Ca3PbO [Pm-3m], on the lattice of Ba3PbO | PBE0 | calculated E_gap: 0.00 eV